## calcium gallium silicide Ca3Ga3Si (No. 12)
r2SCAN results
plasma energy ħω_p: 2.60 eV
r.m.s. Fermi speed: 3.37 ×10⁵ m/s
product of resistivity and mean free path: 27.7 ×10⁻¹⁶ Ω m²
minimum plasma frequency: 1.57 eV
maximum Drude plasma frequency: 3.82 eV
product of resistivity and electron mean free path along the most favourable axis: 14.6 ×10⁻¹⁶ Ω m²

## Pd-Pt-Zn compound PdPtZn (No. 63)
r2SCAN results
imaginary part of the interband dielectric function at 0.5 eV: 34
imaginary part of the interband dielectric function at 0.75 eV: 23
imaginary part of the interband dielectric function at 1 eV: 20
imaginary part of the interband dielectric function at 1.25 eV: 19
imaginary part of the interband dielectric function at 1.5 eV: 18
imaginary part of the interband dielectric function at 2 eV: 16

## BaNiPdSn2 (I-4m2)
r2SCAN results
L* value: 74
a* value: -6
CIE 1976 b* coordinate: 2
C*: 7

## YCuAl (P-62m)
r2SCAN results
imaginary part of the interband dielectric function at 3 eV: 13
imaginary part of the interband dielectric function at 5 eV: 7.5